Computed values

Within r2SCAN+U, CaMnSi2O6 (C2/c) is found to have a hole mass (along a) of 3.2 m_e and a hole mass (along b) of 3.8 m_e.
Within r2SCAN+rVV10, C14H14ClNO6 (P-1) is found to have a hole mass (along a) of 6.4 m_e and a hole mass (at 15° from the normal to the ac plane) of 36 m_e.
Within r2SCAN, rhombohedral Na₄Sc₃NpSe₈ (#166) is found to have a hole mass (in the ab plane) of 1.1 m_e.
Within r2SCAN+rVV10, orthorhombic SrYAgSe₃ (#62) is found to have a hole mass (along b) of 0.62 m_e, a hole mass (along a) of 0.71 m_e and a hole mass (along c) of 1.4 m_e.